Calculated properties

| Crystal | Space group | Method | Result |
|---|---|---|---|
| cubic GaMgYLa | F-43m, no. 216 | r²SCAN | real part of the dielectric constant at a wavelength of 633 nm 2.6; optical dielectric constant (imaginary part, 633 nm) 27 |
| IrPtGe | F-43m | r²SCAN | Ir-5d N(E<sub>F</sub>) per eV per Ir atom 0.44; Pt-5d N(E<sub>F</sub>) per eV per Pt atom 0.19; Ge-4s N(E<sub>F</sub>) per eV per Ge atom 0.033; Ge-4p N(E<sub>F</sub>) per eV per Ge atom 0.15 |
| Ca2Ag3Zn4Al | P-4m2 | r²SCAN | density of states at the Fermi energy 0.46 per eV per atom |
| tetragonal FeLi<sub>6</sub>O<sub>4</sub> | P4<sub>2</sub>/nmc, no. 137 | r2SCAN+U shifted to the HSE06 gap | photon energy hν at the 1 per micron onset of direct absorption 3.52 eV; theoretical offset of the absorption onset above the band gap 0.60 eV; photon energy hν at the 10 per micron onset of direct absorption 6.10 eV; direct absorption coefficient at 589 nm 0.00 per μm; theoretical maximum power conversion efficiency of a 0.5 μm thick solar cell from direct absorption 1.2 % |